SbP₂O₆F (C2/c, monoclinic), 121Sb Mössbauer spectrum / r2SCAN / chemical isomer shift of antimony with respect to InSb -8.25 mm/s / quadrupole coupling eQV_zz at the Sb site 10.89 mm/s / electric field gradient (EFG) Vzz at antimony nuclei -24.8 ×10²¹ V/m² / (Vxx − Vyy)/Vzz at the Sb site 0.39